Computed values

With harmonic transition-state theory on rev-vdW-DF2, we obtain for CCHCCHO(ads) → CCHCCO(ads) + H(ads) on the Ru(10-11) surface (remark: this method missed its lab check on barriers) a lg(k_fwd/s⁻¹) at 200 °C of 6.9, a lg(k_fwd/s⁻¹) at 300 °C of 8.0, a lg(k_fwd/s⁻¹) at 400 °C of 8.7 and a log10 of the reverse rate coefficient in s⁻¹ per surface site at 300 °C, for unit coverages of the reacting species of 5.9.
Calculations on formation of cyclo[C(CCH)CCHCHCHCH]* and H* from cyclo[C(CCH)CHCHCHCHCH]* on the Mo(110) facet with harmonic transition-state theory on r2SCAN+rVV10//rev-vdW-DF2 (remark: the same calculation in rev-vdW-DF2 missed its lab check on barriers) yield a lg(k_fwd/s⁻¹) at 200 °C of 3.1, a lg(k_fwd/s⁻¹) at 300 °C of 4.9, a lg(k_fwd/s⁻¹) at 400 °C of 6.1, a log10 of the reverse rate coefficient in s⁻¹ per surface site at 300 °C, for unit coverages of the reacting species of 5.2 and a log10 of the probability of reaction per surface impingement from the gas at 300 °C of 0.0.